Computed values

Formula	Space group	System	Theory	Remark	⁷³Ge Fermi contact hyperfine interaction [MHz]	⁷³Ge dipolar hyperfine constant T (A∥ = a$_{iso}$ + 2T) [MHz]
rutile GeO$_2$	P4$_2$/mnm, no. 136	As incorporated on the Ge sublattice (As$_{\mathrm{Ge}}$), charge 0, spin 1/2, about D2h symmetry, nucleus: Ge with 6 O at 1.86 to 1.91 Å, 3.45 Å from the atom with the most spin, mean of 4 alike	DFT-HSE06	this charge is never the stable one; the isotropic part lacks core polarization	-16.7	-0.26
diamond-cubic Ge	Fd-3m	Ag on Ge's site, at the measured lattice, charge -2, spin 1/2, about Cs symmetry, nucleus: Ge with 3 Ge at 2.41 to 2.45 Å and 1 Ag at 2.43 Å, 3.95 Å from the atom with the most spin, mean of 2 alike	DD-PBE0 on HSE06 geometries	probably depends on the cell's size; sensitive to the k-mesh; the isotropic part lacks core polarization	-17.3	-2.42
zinc-blende Si$_{0.5}$Ge$_{0.5}$	-	Pt incorporated on the Si sublattice (Pt$_{\mathrm{Si}}$), an ordered alloy, charge +1, spin 1/2, about C3v symmetry, nucleus: Ge with 3 Si at 2.39 to 2.42 Å and 1 Pt at 2.43 Å, 2.43 Å from the atom with the most spin, mean of 3 alike	DFT-HSE06	sensitive to the k-mesh; rough, as it's sensitive to the k-mesh; the isotropic part lacks core polarization	-2.02	-1.83